Calculated properties

| Crystal | Space group | Case | Functional | Remark | Defect formation energy [eV] |
|---|---|---|---|---|---|
| cubic ScCo₄Zn | F4̄3m | neutral Zn vacancy (VZn), 24-atom cell, chemical potentials of the pure elements | GGA-PBEsol | - | 2.4 |
| tetragonal Mn₃Ge | I4/mmm | neutral Mn-on-Ge antisite (MnGe), supercell of 32 atoms, under manganese-rich conditions | optPBE-vdW | doubtful: it includes the strain energy of another functional's geometry | 0.0 |
| hexagonal Hf₆PtAl₂ | P6̄2m | neutral Hf vacancy (VHf) (12-fold site), 27-atom cell, chemical potentials of the pure elements | PET-OMat-S (machine-learned potential) | - | 2.3 |
| monoclinic NaTlS₃ | Cm | neutral Na-on-Tl antisite (NaTl), 30-atom cell, chemical potentials of the pure elements | LDA | doubtful: it includes the strain energy of another functional's geometry | -1.2 |
| Hf5Ti3C8 | P1 | neutral Ti-on-Hf antisite (site 3 of 5), 48-atom cell, from the pure elements | HSE | doubtful: it includes the strain energy of another functional's geometry | 0.3 |
| LaTaN2O | Pmc21 | neutral N vacancy (4-fold site), 40-atom cell, from the pure elements | GGA-PBEsol | - | 2.7 |
| ZrAu6Ag | C2/m | neutral Ag vacancy, 32-atom cell, from the pure elements | r2SCAN+SOC | doubtful: it includes the strain energy of another functional's geometry | 0.9 |
| monoclinic Ga₆NP₃As₂ | Pm | neutral P-on-As antisite (PAs) (site 2 of 2), 24-atom cell, chemical potentials of the pure elements | SG4 | doubtful: it includes the strain energy of another functional's geometry | -0.2 |
| CdZn5S5Te | P3m1 | neutral S vacancy (site 5 of 5), 36-atom cell, from the pure elements | r²SCAN | - | 4.1 |
| Zr2AgIn | P4/mmm | neutral O interstitial, 32-atom cell, from the pure elements | GGA-PBEsol | - | -3.5 |
| monoclinic ordered Ga₀.₅Al₁.₅BP₃ | C2 | neutral Al-on-P antisite (AlP) (next to 2 Al and 2 B), 36-atom cell, chemical potentials of the pure elements | r2SCAN+SOC | doubtful: it includes the strain energy of another functional's geometry | 2.5 |
| BaAg2CuF8 | I-4 | neutral Cu interstitial, 24-atom cell, from the pure elements | PET-OMat-S (machine-learned potential) | doubtful: the cell, or its vacuum, may be too small for this result | -1.6 |
| Ga6Ge5 | R-3c | neutral Ge-on-Ga antisite, 44-atom cell, Ga-rich | LDA | doubtful: it includes the strain energy of another functional's geometry | 0.5 |
| monoclinic ordered Cd₀.₈Hg₀.₂S₀.₈Se₀.₂ | Cm | neutral S vacancy (VS) (site 2 of 4), 30-atom cell, chemical potentials of the pure elements | LAK | doubtful: it includes the strain energy of another functional's geometry | 2.8 |
| Cd2Zn3S5 | Cm | neutral Cd vacancy (site 1 of 2), 30-atom cell, from the pure elements | r2SCAN+D4 | - | 4.4 |
| triclinic TiMo₃Se₅Te₃ | P1 | neutral Mo vacancy (VMo) (site 1 of 3), 24-atom cell, chemical potentials of the pure elements | rVV10 | - | 3.5 |
| monoclinic Ta₂NbWSi₈ | P2/m | neutral Nb-on-Ta antisite (NbTa) (site 2 of 2), 24-atom cell, chemical potentials of the pure elements | SCAN | doubtful: it includes the strain energy of another functional's geometry | -0.2 |
| orthorhombic Ru₃NiAl₆ | Amm2 | neutral Al vacancy (VAl) (site 2 of 6), 30-atom cell, chemical potentials of the pure elements | WC | doubtful: it includes the strain energy of another functional's geometry | 2.3 |
| CaF2 | P-62m | neutral H interstitial, 27-atom cell, F-rich | HSE | doubtful: it includes the strain energy of another functional's geometry | 3.3 |
| Cu6TaVTe8 | P-4m2 | neutral Cu vacancy (site 1 of 3), 32-atom cell, from the pure elements | r²SCAN | - | 1.0 |
| monoclinic MnCu₂O₅ | C2/m | neutral Mn-on-Cu antisite (MnCu) (4-fold site), 32-atom cell, chemical potentials of the pure elements | vdW-DF2 | doubtful: it includes the strain energy of another functional's geometry | -3.3 |
| CaFe2Al3 | Cmcm | neutral N interstitial, 24-atom cell, from the pure elements | WC | doubtful: it includes the strain energy of another functional's geometry | -1.9 |
| monoclinic ordered In₀.₅Al₀.₅P₀.₃₇₅As₀.₆₂₅ | Cm | neutral In-on-Al antisite (InAl) (next to 4 As), 32-atom cell, chemical potentials of the pure elements | HSE | - | 0.7 |
| monoclinic ordered W₀.₂₅Mo₀.₇₅S₀.₇₅Te₁.₂₅ | Pm | neutral S vacancy (VS) (site 2 of 3), 24-atom cell, chemical potentials of the pure elements | rVV10 | - | 3.3 |